Calculated properties

Hf$_3$CO$_2$ (#71) (biaxially strained by +2% in the (001) plane) was studied in SCAN, where its theoretical bandgap equals 0.00 eV.

YScInN$_3$ (#107) was studied in HSE06, where its theoretical bandgap equals 1.74 eV.

Within rev-vdW-DF2, PdO$_2$ (#164) is found to have a theoretical bandgap of 0.84 eV.

Within AM05, InAsS (#11) is found to have a theoretical bandgap of 0.00 eV.

Within HSE06, CaSiF6 (Fm-3m) is found to have a theoretical bandgap of 9.66 eV.

Within HSEsol, SnPbGeTe$_3$ (#9) is found to have a theoretical bandgap of 0.65 eV.

AlGaN2 (R3m) (+1.6% biaxial strain in the (0001) plane) was studied in HSE06, where its theoretical bandgap equals 3.76 eV.

Within HISS+SOC, CsK$_2$Au$_3$Bi$_2$ (#166) is found to have a theoretical bandgap of 1.21 eV.